- LiF(100) facet, reaction Li* + F* + PEt3(g) → Li vacancy + LiF(PEt3)(g) at a top Li atom (originally bonded to 5 F), 1.18 nm² slab cell: RPBE//r2SCAN+rVV10 (remark: not checked against measurements) overall reaction energy, normalised to the number of atoms removed 2.58 eV
- YF3(010), reaction Y* + 3 F* + 3 HBr(g) → Y vacancy + YBr3(g) + 3 HF(g) at a top Y atom (originally bonded to 8 F), 1.66 nm² cell: ωB97M-V//r2SCAN+rVV10 (remark: r2SCAN+rVV10 missed its lab check on which materials etch) overall reaction energy, normalised to the number of atoms removed 6.65 eV
- LaCl$_3$(10$\bar{1}$0) facet, reaction La* + 3 Cl* + 3 Htfac(g) → La vacancy + La(tfac)3(g) + 3 HCl(g) (tfac = trifluoroacetylacetonate) at a top La atom (originally bonded to 8 Cl), 1.96 nm² slab cell: HSE06-D3(BJ)//r2SCAN+rVV10 (remark: r2SCAN+rVV10 missed its lab check on which materials etch) overall reaction energy, normalised to the number of atoms removed 4.11 eV
- CaF$_2$(111) facet, reaction Ca* + 2 F* + 2 HCOOH(g) → Ca vacancy + Ca(HCOO)2(g) + 2 HF(g) at a top Ca atom (originally bonded to 7 F), 1.52 nm² slab cell: RPBE//r2SCAN+rVV10 (remark: r2SCAN+rVV10 missed its lab check on which materials etch) overall reaction energy, normalised to the number of atoms removed 4.19 eV
- ScF3(100) at its fivefold site, reaction Sc* + 3 F* + N2H4(g) → Sc vacancy + ScF3(N2H4)(g) at a top Sc atom (originally bonded to 5 F), 1.62 nm² cell: rev-vdW-DF2//r2SCAN+rVV10 (remark: not checked against measurements; includes a rearrangement of the surface; the vacancy's form may be peculiar to r2SCAN+rVV10) overall reaction energy, normalised to the number of atoms removed 3.59 eV
- alpha-PdCl$_2$(110), reaction Pd* + 2 Cl* + CH3CN(g) → Pd vacancy + PdCl2(CH3CN)(g) at a top Pd atom (originally bonded to 4 Cl), 1.55 nm² slab cell: HSE06-D3(BJ)//r2SCAN+rVV10 (remark: not checked against measurements) overall reaction energy, normalised to the number of atoms removed 4.25 eV
- bulk MgO (Fm-3m), etch reaction MgO(s) + 2 HCl(g) + 2 N2H4(g) → MgCl2(N2H4)2(g) + H2O(g): HSE06-D3(BJ)//r2SCAN+rVV10 (remark: only r2SCAN+rVV10 has a lab check's verdict) overall reaction energy, normalised to the number of atoms removed -1.02 eV
- HfF4(-111), reaction Hf* + 4 F* + 2 H2(g) → Hf vacancy + HfH2F2(g) + 2 HF(g) at a top Hf atom (originally bonded to 6 F), 1.78 nm² cell: HSE06-D3(BJ)//r2SCAN+rVV10 (remark: r2SCAN+rVV10 missed its lab check on which materials etch) overall reaction energy, normalised to the number of atoms removed 6.90 eV
- MnCl$_2$(10$\bar{1}$4) facet, reaction Mn* + 2 Cl* + 2 PEt3(g) → Mn vacancy + MnCl2(PEt3)2(g) at a top Mn atom (originally bonded to 5 Cl), 1.58 nm² slab cell: HSE06-D3(BJ)//r2SCAN+rVV10 (remark: not checked against measurements) overall reaction energy, normalised to the number of atoms removed 0.49 eV
- bulk MgCl2 (R-3m), etch reaction MgCl2(s) + 2 SMe2(g) → MgCl2(SMe2)2(g): HSE06-D3(BJ)//r2SCAN+rVV10 (remark: only r2SCAN+rVV10 has a lab check's verdict) overall reaction energy, normalised to the number of atoms removed 0.80 eV
- β-ZrF4(100) with one added ZrF4 unit, reaction Zr* + 4 F* + CH3COOH(g) → ZrF3(CH3COO)(g) + HF(g) at the added Zr atom (originally bonded to 6 F), 1.54 nm² cell: RPBE//r2SCAN+rVV10 (remark: r2SCAN+rVV10 missed its lab check on which materials etch) overall reaction energy, normalised to the number of atoms removed 0.13 eV
- bulk solid La$_2$O$_3$ (P-3m1), etch reaction 1/2 La2O3(s) + 3 HCl(g) + PMe3(g) → LaCl3(PMe3)(g) + 1.5 H2O(g): rev-vdW-DF2//r2SCAN+rVV10 (remark: only r2SCAN+rVV10 has a lab check's verdict) overall reaction energy, normalised to the number of atoms removed -0.67 eV
- Ni(111) with one atom added on the surface, reaction Ni* + 2 Htfac(g) → Ni(tfac)2(g) + H2(g) (tfac = trifluoroacetylacetonate) at the added Ni atom (originally bonded to 3 Ni), 1.30 nm² slab cell: RPBE//r2SCAN+rVV10 (remark: not checked against measurements; another spin state is close in energy) overall reaction energy, normalised to the number of atoms removed -0.41 eV
- Mo(110) with an adatom, reaction Mo* + 2 CO(g) → Mo(CO)2(g) at the added Mo atom (originally bonded to 4 Mo), 1.75 nm² cell: rev-vdW-DF2//r2SCAN+rVV10 (remark: not checked against measurements) overall reaction energy, normalised to the number of atoms removed 2.36 eV
- bare Cr2O3(01-12), reaction Cr* + 3 CH3COOH(g) → Cr vacancy holding 3 H + Cr(CH3COO)3(g) at a top Cr atom (originally bonded to 5 O), 1.32 nm² cell: RPBE//r2SCAN+rVV10 (remark: r2SCAN+rVV10 missed its lab check on which materials etch; the last uptake includes an O atom's return to its site) overall reaction energy, normalised to the number of atoms removed -0.75 eV
- 5-fold site on the FeF$_3$(01$\bar{1}$2) surface, reaction Fe* + 3 F* + 2 Hacac(g) → Fe vacancy + FeF(acac)2(g) + 2 HF(g) at a top Fe atom (originally bonded to 5 F), 1.33 nm² slab cell: RPBE//r2SCAN+rVV10 (remark: r2SCAN+rVV10 missed its lab check on which materials etch) overall reaction energy, normalised to the number of atoms removed 1.96 eV
- bulk solid ZnF$_2$ (P42/mnm), etch reaction ZnF2(s) + CH3CN(g) → ZnF2(CH3CN)(g): rev-vdW-DF2//r2SCAN+rVV10 (remark: only r2SCAN+rVV10 has a lab check's verdict) overall reaction energy, normalised to the number of atoms removed 1.62 eV
- bulk InF3 (R-3c), etch reaction InF3(s) + Htfac(g) → InF2(tfac)(g) + HF(g) (tfac = trifluoroacetylacetonate): rev-vdW-DF2//r2SCAN+rVV10 (remark: only r2SCAN+rVV10 has a lab check's verdict) overall reaction energy, normalised to the number of atoms removed 2.26 eV
- F-terminated m-HfO$_2$($\bar{1}$11) (18.3 F nm⁻²), reaction Hf* + 4 F* + 2 Htfac(g) → Hf vacancy + HfF2(tfac)2(g) + 2 HF(g) (tfac = trifluoroacetylacetonate) at a top Hf atom (originally bonded to 6 F; already out on the surface, 6.3 Å from its lattice site), with surface reconstruction, 1.31 nm² surface cell: r2SCAN+rVV10 (remark: this method missed its lab check on which materials etch; the surface has many rebuilt forms, and lower ones may exist; the surface is metastable, as it has a lower form) overall reaction energy, normalised to the number of atoms removed 2.05 eV
- CdF$_2$(111) facet, reaction Cd* + 2 F* + 2 Hacac(g) → Cd vacancy + Cd(acac)2(g) + 2 HF(g) at a top Cd atom (originally bonded to 7 F), 1.50 nm² slab cell: rev-vdW-DF2//r2SCAN+rVV10 (remark: r2SCAN+rVV10 missed its lab check on which materials etch) overall reaction energy, normalised to the number of atoms removed 3.24 eV
- CuCl(110) facet, reaction Cu* + Cl* + 2 SMe2(g) → Cu vacancy + CuCl(SMe2)2(g) at a top Cu atom (originally bonded to 3 Cl), 1.60 nm² slab cell: RPBE//r2SCAN+rVV10 (remark: not checked against measurements; the whole slab distorted, so it may not be the real surface) overall reaction energy, normalised to the number of atoms removed -0.20 eV
- SnF4(001), reaction Sn* + 4 F* + 4 H2(g) → Sn vacancy + SnH4(g) + 4 HF(g) at a top Sn atom (originally bonded to 6 F), 1.65 nm² cell: ωB97M-V//r2SCAN+rVV10 (remark: r2SCAN+rVV10 missed its lab check on which materials etch) overall reaction energy, normalised to the number of atoms removed 5.39 eV
- GaF3(01-12) at its sixfold site, reaction Ga* + 3 F* + 2 HCOOH(g) → Ga vacancy + GaF(HCOO)2(g) + 2 HF(g) at a top Ga atom (originally bonded to 6 F), 2.01 nm² cell: rev-vdW-DF2//r2SCAN+rVV10 (remark: r2SCAN+rVV10 missed its lab check on which materials etch) overall reaction energy, normalised to the number of atoms removed 3.16 eV
- Ga$_2$O$_3$(010) (β phase, bare surface), reaction Ga* + 3 HCl(g) + DME(g) → Ga vacancy holding 3 H + GaCl3(DME)(g) (DME = 1,2-dimethoxyethane) at a top Ga atom (originally bonded to 3 O), 1.37 nm² slab cell: r2SCAN+rVV10 (remark: not checked against measurements; the surface is metastable, as it has a lower form) overall reaction energy, normalised to the number of atoms removed -5.05 eV
- α-AlF3(01-12) at its sixfold site, reaction Al* + 3 F* + H2O(g) → Al vacancy + AlF2(OH)(g) + HF(g) at a top Al atom (originally bonded to 6 F), 1.92 nm² cell: RPBE//r2SCAN+rVV10 (remark: r2SCAN+rVV10 missed its lab check on which materials etch) overall reaction energy, normalised to the number of atoms removed 3.78 eV
- fluorinated α-Al$_2$O$_3$(0001) with 10.2×10¹⁴ F/cm², reaction Al* + 3 F* + 3 CH3SH(g) → Al vacancy + Al(SCH3)3(g) + 3 HF(g) at a top Al atom (originally bonded to 3 F and 3 O), with surface reconstruction, 1.37 nm² surface cell: ωB97M-V//r2SCAN+rVV10 (remark: r2SCAN+rVV10 missed its lab check on which materials etch; the surface has many rebuilt forms, and lower ones may exist) overall reaction energy, normalised to the number of atoms removed 6.95 eV
- SrF$_2$(111) facet, reaction Sr* + 2 F* + Hdmae(g) → Sr vacancy + SrF(dmae)(g) + HF(g) (dmae = 2-dimethylaminoethoxide) at a top Sr atom (originally bonded to 7 F), 1.29 nm² slab cell: HSE06-D3(BJ)//r2SCAN+rVV10 (remark: r2SCAN+rVV10 missed its lab check on which materials etch) overall reaction energy, normalised to the number of atoms removed 6.93 eV
- BaF$_2$(111) facet, reaction Ba* + 2 F* + 2 PMe3(g) → Ba vacancy + BaF2(PMe3)2(g) at a top Ba atom (originally bonded to 7 F), 1.48 nm² slab cell: rev-vdW-DF2//r2SCAN+rVV10 (remark: not checked against measurements) overall reaction energy, normalised to the number of atoms removed 4.43 eV
- clean CuO(111) surface, reaction Cu* + 2 H(Me2amd)(g) → Cu vacancy holding 2 H + Cu(Me2amd)2(g) (Me2amd = N,N'-dimethylacetamidinate) at a top Cu atom (originally bonded to 3 O), 1.39 nm² slab cell: rev-vdW-DF2//r2SCAN+rVV10 (remark: r2SCAN+rVV10 missed its lab check on which materials etch; another spin state is close in energy; its electronic state is in doubt; r2SCAN+rVV10 distorts this crystal's cell) overall reaction energy, normalised to the number of atoms removed 0.52 eV
- bulk solid CuBr (F-43m), etch reaction CuBr(s) + pyridine(g) → CuBr(py)(g) (py = pyridine): HSE06-D3(BJ)//r2SCAN+rVV10 (remark: only r2SCAN+rVV10 has a lab check's verdict) overall reaction energy, normalised to the number of atoms removed 0.72 eV
- fluorine-terminated bixbyite-type Y$_2$O$_3$(111) with a F surface density of 3.1 nm⁻², reaction Y* + 3 F* + 2 pyridine(g) → Y vacancy + YF3(py)2(g) (py = pyridine) at a top Y atom (originally bonded to 3 O and 3 F), 1.94 nm² slab cell: r2SCAN+rVV10 (remark: not checked against measurements) overall reaction energy, normalised to the number of atoms removed 6.15 eV